With DFT (r2SCAN), we obtain for ZnCuIr (P3m1) a n(Ir 5d) per atom summed over filled states of 8.2, a DOS-weighted average of E − E_F over occupied Ir 5d states of -3.15 eV, a n(Cu 3d) per atom summed over filled states of 9.8, a DOS-weighted average of E − E_F over occupied Cu 3d states of -3.07 eV, a n(Zn 3d) per atom summed over filled states of 10 and a DOS-weighted average of E − E_F over occupied Zn 3d states of -7.79 eV.